Computed values

* single-silanol-terminated (101) surface of α-cristobalite SiO2 with a hydroxyl density of 4.9 nm⁻², etch step (*O)SiF3 + FNO(g) → *ONO + SiF4(g) (FNO breaking the last Si-O back bond; once the site has reacted with 2 HF), 1.63 nm² cell: HSE06-D3(BJ)//r²SCAN+rVV10 (remark: not checked against measurements) ΔE_ads prior to reaction (< 0 when bound) -0.43 eV, overall reaction energy (isolated reactants to isolated products) 0.04 eV, adsorbed product complex energy with respect to the isolated reactants -0.18 eV, desorption energy of the gas-phase product 0.22 eV
* hydroxylated HfO2 (monoclinic) (-111), 2.3 terminal + 2.3 bridging OH/nm^2, reaction O-H* + Fe(iPr-amd)2 → O-Fe(iPr-amd)* + HiPr-amd (first ligand exchange; iPr-amd = N,N'-diisopropylacetamidinato), 1.31 nm² cell: RPBE//r²SCAN+rVV10 (remark: r2SCAN+rVV10 missed its lab check on barriers) overall energy barrier including desorption (largest rise from any state to a later one) 2.36 eV
* dimerized Si(100) slab (2×1 reconstruction, one terminal H per dimer atom), band of the rock of CH3 bonded to C (mixed with the rock of CH2 bonded to two C; rock of CH2 bonded to C and Si; one mode per cell) at the reacting site after the step Si-H* + Si(nPr)Cl3 → Si-Si(nPr)Cl2* + HCl, 1.2 nm² cell: PBEsol (remark: not checked against measurements; the product may have lower forms) infrared band strength per cell for out-of-plane polarisation 0.6 km/mol
* elementary step HCOOH* → HCO* + OH* over Ru(0001) in the presence of 2.9 preadsorbed CH2CHCH2 species per nm², 1.02 nm² cell: r²SCAN+rVV10//rev-vdW-DF2 (remark: the same calculation in rev-vdW-DF2 missed its lab check on clean surfaces' barriers; any barrier to entering the layer is left out) transition-state energy relative to the gas-phase reactant -0.83 eV
* BH3* → BH2* + H* on Ir(111) precovered with 7.8 Cl/nm², 1.03 nm² cell: rev-vdW-DF2 (remark: this method missed its lab check on clean surfaces' barriers; the search may have missed a lower arrangement of the layer; any barrier to entering the layer is left out; the saddle is mainly another motion than the bond's breaking; further bonds break past the saddle; the top lies below the separated reactants or products) transition-state energy relative to the gas-phase reactant -1.73 eV
* the aqueous cleavage of the Si-Si bond of Si(SiH3)(OH)2-SiH3 (a cluster model of silicon) by HF, no further explicit waters, etchant at 1 mol/L, direct path with no adduct: LC-ωPBE-D3(BJ)/SMD//B3LYP-D4 (remark: this method missed its lab check) Gibbs free energy of activation ΔG‡ at 25 °C for the greatest climb from the reactants or any previously reached minimum 157.1 kJ/mol, log₁₀(k_TST/s⁻¹) per bond (25 °C, [etchant] = 1 M) -14.7